## PtCu2Al3 (space group P-3m1)
RPA@r2SCAN results
enthalpy of formation: -0.50 eV per atom

## TaLaN2O (space group P3221)
LDA results
enthalpy of formation: -2.32 eV per atom

## Al3InSbAs3 (space group P3m1)
WC results
remark: doubtful: it includes the strain energy of another functional's geometry
enthalpy of formation: -0.30 eV per atom

## B20 PtAl (space group P213)
PET-OMat-S (machine-learned potential) results
enthalpy of formation: -1.05 eV per atom
measured: formation enthalpy -47.95 kcal/mol (298 K)

## NiPt2CoMn2 (space group P4mm)
r2SCAN+rVV10 results
remark: not the ground state; doubtful: it includes the strain energy of another functional's geometry
enthalpy of formation: -0.35 eV per atom

## NiCu2Pt5 (space group R-3m)
BEEF-vdW results
remark: doubtful: it includes the strain energy of another functional's geometry
enthalpy of formation: 0.03 eV per atom

## Ni2In-type SrH2
SevenNet-l3i5 (machine-learned potential) results
enthalpy of formation: -0.48 eV per atom
measured: SrH2 (orthorhombic, Pnma): formation enthalpy -42.2 kcal/mol

## InNi4 (space group Imma)
HSE06 results
remark: doubtful
enthalpy of formation: -0.09 eV per atom

## Eu3Pt2Al7 (space group R-3m)
PBE+U results
enthalpy of formation: -0.58 eV per atom

## AlZn2AgSc4 (space group C2)
PBEsol results
enthalpy of formation: -0.38 eV per atom

## AlCuTi2 (space group P21/m)
vdW-DF results
remark: doubtful: it includes the strain energy of another functional's geometry
enthalpy of formation: -0.18 eV per atom

## SrPdZnAsSb (space group P4/nmm)
PBEsol results
enthalpy of formation: -0.63 eV per atom

## CdO (space group F-43m)
RPA@r2SCAN results
enthalpy of formation: -1.16 eV per atom
measured: CdO (monteponite, Fm-3m): formation enthalpy -258.2 kJ/mol

## AgRuNi2C (space group P4/mmm)
PBEsol results
enthalpy of formation: 0.22 eV per atom

## CaZrO3 (space group R-3c)
LAK results
remark: doubtful: it includes the strain energy of another functional's geometry
enthalpy of formation: -3.62 eV per atom
measured: CaZrO3 (Pnma): formation enthalpy -1765.2 kJ/mol, or -3.6591 eV/atom (298 K)

## In8Sb2AsP3 (space group Pm)
PBEsol+D3(BJ) results
remark: doubtful: it includes the strain energy of another functional's geometry
enthalpy of formation: -0.02 eV per atom

## NbLiF6 (space group R-3)
SevenNet-l3i5 (machine-learned potential) results
remark: doubtful
enthalpy of formation: -3.13 eV per atom

## Zr2Sc2O7 (space group Fd-3m)
r2SCAN results
enthalpy of formation: -3.59 eV per atom

## In3Y2LaSe6 (space group C2/c)
HSE06 results
enthalpy of formation: -1.50 eV per atom

## PtNb2Si2 (space group Immm)
OFR2 results
enthalpy of formation: -0.72 eV per atom

## PaAsTe (space group P4/nmm)
PBEsol results
enthalpy of formation: -0.86 eV per atom

## SnReS2Se2 (space group P-3m1)
optB86b-vdW results
remark: doubtful: it includes the strain energy of another functional's geometry
enthalpy of formation: -0.22 eV per atom

## OsLiCl6 (space group R-3)
LDA results
remark: doubtful: it includes the strain energy of another functional's geometry
enthalpy of formation: -0.89 eV per atom

## VGaO3 (space group P63/mmc)
PBEsol results
enthalpy of formation: -2.04 eV per atom

## C10H7As3 (space group P-1)
r2SCAN+rVV10 results
enthalpy of formation: 0.24 eV per atom

## HgZn2CdSe3Te (space group Cm), Cm chemical order, 50% hetero-pairs
PET-OMat-S (machine-learned potential) results
enthalpy of formation: -0.49 eV per atom

## BaTaO3 (space group Pm-3m)
SevenNet-0 (machine-learned potential) results
enthalpy of formation: -2.91 eV per atom

## Sn4Au4SrBa (space group P4mm)
LDA results
remark: doubtful: it includes the strain energy of another functional's geometry
enthalpy of formation: -0.65 eV per atom

## ZnSnGe2O6 (space group R3)
TM results
remark: doubtful: it includes the strain energy of another functional's geometry
enthalpy of formation: -1.59 eV per atom

## Ni2Fe3 (space group I4/mmm)
PBEsol results
enthalpy of formation: 0.03 eV per atom

## Pt5PdFe3Mn (space group Pmm2)
PBEsol results
remark: not the ground state
enthalpy of formation: -0.18 eV per atom

## MgEu4Sr (space group P4/mmm)
HSE06 results
enthalpy of formation: -0.03 eV per atom